{"compound": "GaAs (gallium arsenide)", "system": "platinum-for-gallium substitution, charge -2, spin 1/2, about Cs symmetry, nucleus: As with 4 Ga at 2.45 to 2.47 Å, 6.1 Å from the atom with the most spin, mean of 2 alike", "method": "DD-PBE0 on HSE06 geometries", "remark": "the isotropic part lacks core polarization", "A_iso(⁷⁵As) [MHz]": 46.8, "b(⁷⁵As) (anisotropic hf term, A∥ = a + 2b) [MHz]": 8.49}